Within r2SCAN+rVV10, Ti3S4F (space group P21/c) is found to have a theoretical Eg of 0.35 eV.
Within HSE06, Cs9TaAs8I6 (space group P4) is found to have a theoretical Eg of 2.88 eV.
Within r2SCAN+U+rVV10, Ni6O7H2 (space group R-3m) is found to have a theoretical Eg of 3.54 eV.
MnAlO3 (space group Pnma) was studied in HSE06, where its theoretical Eg equals 3.33 eV.
In4C4PH12ClF12 (space group Cm) was studied in HSE06, where its theoretical Eg equals 3.82 eV.
CuIn2AsSe2 (space group I-4m2) was studied in r2SCANh, where its theoretical Eg equals 0.43 eV.
PmP2O6Br (space group Pbcm) was studied in r2SCAN+rVV10 (remark: 4f levels left out), where its theoretical Eg equals 4.48 eV.
Within r²SCAN, Nb4RuBa3LiO15 (space group Pmc2_1) is found to have a theoretical Eg of 0.00 eV.
Within HSE06, MoZnN2 (space group P-6m2) is found to have a theoretical Eg of 0.47 eV.
Within r²SCAN, ReK2Cl2F4 (space group P4_2/mnm) is found to have a theoretical Eg of 2.14 eV.
Within HSE06, Au2Ag6Te3S (space group Imm2) is found to have a theoretical Eg of 0.84 eV.
Within optB86b-vdW, BiLiO2 (space group Cc) is found to have a theoretical Eg of 2.07 eV.
Within HSE06, ZrO2 (space group P6_3/mmc) is found to have a theoretical Eg of 2.01 eV. In experiments on ZrO2 (phase not stated), the band gap is 5.8 eV (gate oxide).
Within HSE06, SrRbCsSi4 (space group P2_1) is found to have a theoretical Eg of 1.91 eV.
IrTh3O4H5 (space group P4/mmm) was studied in r2SCAN+rVV10, where its theoretical Eg equals 0.00 eV.
Within r²SCAN, La3RuIn (space group Pnma) is found to have a theoretical Eg of 0.00 eV.
BiFr5H2 (space group Ibam) was studied in HSE06, where its theoretical Eg equals 0.84 eV.
Within r2SCAN+U+rVV10, NbFeO2F4 (space group C2/c) is found to have a theoretical Eg of 3.11 eV.
SnSi3 (space group Cm) was studied in r²SCAN, where its theoretical Eg equals 0.00 eV.
Within r2SCAN+U, Ni2SiO4 (space group P6_3mc) is found to have a theoretical Eg of 3.68 eV.
Within r²SCAN, NaCl-type ZrP is found to have a theoretical Eg of 0.00 eV.
Within r2SCAN+rVV10, AlSiSe (space group R-3m) is found to have a theoretical Eg of 1.39 eV.
Ga2CoCr5 (space group P4/mmm) was studied in r²SCAN, where its theoretical Eg equals 0.00 eV.
LiB3O5 (space group P2_1) was studied in GW (G₀W₀@r2SCAN), where its theoretical Eg equals 11.68 eV. As measured, LiB3O5 (Pna21) has a band gap of 7.75 eV (298 K, direct).